DFT results

Nb_S in free-standing monolayer 2H-WS2; rev-vdW-DF2 (remark: a lower bound, as the guest's own compounds aren't counted; not checked against measurements); formation energy in charge state 0, W-rich conditions, with Nb in equilibrium with bcc Nb 3.43 eV; formation energy in charge state 0, S-rich conditions, with Nb in equilibrium with bcc Nb 4.68 eV
amorphous InGaZnO4 generated with a cooling rate of 3 K/ps, O atom (neighbours Ga at 1.88 Å (which has 4 O), Ga at 2.03 Å (5 O), In at 2.12 Å (5 O); 2.09 Å from the defect) at an O vacancy (charge +2; the missing O was bonded to 1 In, 1 Ga and 2 Zn; nearest metals Ga at 1.9 Å, In at 2.1 Å, Zn at 2.5 Å, Zn at 2.5 Å and In at 3.7 Å); HSE06 on r²SCAN geometries (remark: such values missed their lab check; a learned potential made the glass); nuclear quadrupole coupling constant C_Q of ¹⁷O 4.57 MHz; asymmetry parameter η of the electric field gradient tensor 0.69
layered hexagonal (held flat) Al0.75Sc0.25N with Hf on 8.33% of the cation sites and C on 8.33% of the anion sites, stress-free, one quasi-random Al32Sc12Hf4C4N44 cell; HSE06 on r²SCAN+rVV10 geometries (remark: not checked against measurements); valence band offset relative to the wurtzite phase (anion-aligned) 0.81 eV; CBO with respect to the wurtzite phase (anion-aligned, positive if higher than in wurtzite) -0.40 eV
the reaction Mo(C6H6)2(g) + 24 H2O(g) → Mo(s) + 12 CO2(g) + 30 H2(g); ωB97M(2) with measured sublimation enthalpies (remark: the same calculation in ωB97M-V missed its lab check); heat of reaction at 298 K (ΔH) 8.00 eV
MgAl2O4 spinel (Fd-3m), interstitial Cu; r²SCAN (remark: the spin is unsure; a lower state may be missing; this charge state isn't settled); m_loc(Cu), q = +3, PAW-sphere projection 0.90 Bohr magnetons; m_loc(Cu), q = +2, PAW-sphere projection 0.64 Bohr magnetons
AlHI* → AlH* + I* on Al/Ni-terminated NiAl(110); harmonic transition-state theory on rev-vdW-DF2 (remark: this method missed its lab check on barriers); log₁₀ of the forward rate constant k_f (s⁻¹) at 200 °C 10.4; log₁₀ of the forward rate constant k_f (s⁻¹) at 300 °C 10.7; log₁₀ of the forward rate constant k_f (s⁻¹) at 400 °C 11.0; log10(k_rev/s⁻¹) at 300 °C, per site at unit coverages 10.6
the gas-phase ligand exchange GeH4 + Al(CH3)3 → GeH3CH3 + AlH(CH3)2; r²SCAN-D4//ωB97X-D3(BJ) (remark: not checked against measurements); enthalpy of reaction at 298 K 19.0 kJ/mol
interfacial Cl in coherently matched Rh(111)/Ru(0001), replacing one Rh atom 1.1 Å from the interface, one solute per 0.75 nm², 1:1 commensurate surface cells, twist angle 0°, in-plane strains of -0.6% and -0.6% in Ru; r²SCAN (remark: not checked against measurements; an idealized interface, with no sites tried inside the Ru); solute segregation energy, referenced to a substitutional site in bulk Rh (negative values favour segregation) 0.26 eV
isolated slab with 5 metal-atom layers built from bulk P21/c HfO2 in the (-111) orientation, HF coverage of 1 per 44 Å² on each side; one-shot HSE06 on r²SCAN+rVV10 orbitals and geometries (remark: this method missed its lab check; sensitive to the arrangement of H; the k-mesh can miss a band edge); ionization energy from the bulk VBM at the surface with the higher vacuum level 8.33 eV; ionization energy from the bulk VBM at the surface with the lower vacuum level 7.61 eV
five-coordinate site of GaF3(01-12), reaction Ga* + 3 F* + HCOOH(g) → Ga vacancy + GaF2(HCOO)(g) + HF(g) at a top Ga atom (originally bonded to 5 F), cell area 2.01 nm²; rev-vdW-DF2//r²SCAN+rVV10 (remark: r2SCAN+rVV10 missed its lab check on which materials etch); energy change of the overall reaction per etched atom 3.35 eV
isolated neutral Ti–Lu diatomic system, lowest electronic state found, unrestricted calculation; scalar-relativistic r²SCAN; spin-squared expectation value ⟨S²⟩ at 0.3 Å 0.75; spin-squared expectation value ⟨S²⟩ at 0.35 Å 0.89; spin-squared expectation value ⟨S²⟩ at 0.4 Å 0.80; spin-squared expectation value ⟨S²⟩ at 0.45 Å 0.77; spin-squared expectation value ⟨S²⟩ at 0.5 Å 0.76; spin-squared expectation value ⟨S²⟩ at 0.6 Å 0.76
gaseous Sn(hmds)2, hmds: bis(trimethylsilyl)amido; PBE0-D3(BJ); distance from the central Sn to the ligand N atom 2.086 Å; IAO atomic charge at the Sn centre 0.81 e; Bader charge of the central Sn atom 1.20 e